Computed values

initially bare m-HfO2(-111) after substitution of 5.3 O/nm² by 2 F per O removed, reaction O(surface) + 2 HF(g) → 2 F(surface) + H2O(g), A = 1.31 nm² per surface cell by RPBE//r2SCAN+rVV10 (remark: not checked against measurements) => average reaction energy from zero to this coverage -1.42 eV, ΔEr averaged over the coverage interval starting at 3.1 nm⁻² and ending at this coverage -1.06 eV
Cu(100) + 15.8 N/nm² (adsorbed on the bare surface), reaction 1/2 N2(g) → N(surface), A = 1.01 nm² per surface cell by r2SCAN+rVV10 (remark: this method missed its lab check; a rebuilt layer, which a real surface needn't reach) => average reaction energy from zero to this coverage 0.71 eV, ΔEr averaged over the coverage interval starting at 11.8 nm⁻² and ending at this coverage 1.13 eV
initially bare Si(111), with adatoms and rest atoms (2×2), after adsorbing 7.8 H per nm², reaction H(g) → H(surface), 1.53 nm² cell by rev-vdW-DF2//r2SCAN+rVV10 (remark: r2SCAN+rVV10 missed its lab check on metals; a rebuilt layer, which a real surface needn't reach) => average reaction energy from zero to this coverage -3.25 eV
Al(100) + 12.6 H/nm² (adsorbed on the bare surface), reaction H(g) → H(surface), A = 1.27 nm² per surface cell by r2SCAN+rVV10 (remark: this method missed its lab check) => average reaction energy from zero to this coverage -2.39 eV